First-principles data

formula  space group  theory  reflectance (450 nm) [%]  reflectance (550 nm) [%]  reflectance (633 nm) [%]  reflectance (650 nm) [%]
La2ZnGa  P4/mmm  DFT-r2SCAN  61  62  60  60
ZrNiRuZn  Pmmm, No. 47  DFT-r2SCAN  52  62  61  60